Calculated properties

Calculations on WCoPt2 (I4/mmm) (no spin) with SOGGA11 yield a density of states N(E) averaged over approximately EF ± 0.4 eV of 1.141 states/eV per atom.